Simulation summary

We ran r2SCAN on KPtUS3 in Cmcm and found that its volume per atom is 23.6 Å³ per atom.
We ran r2SCAN on the Mg-Pt-Zn compound Mg₅Pt₆Zn in #65 and found that its volume per atom is 15.2 Å³ per atom.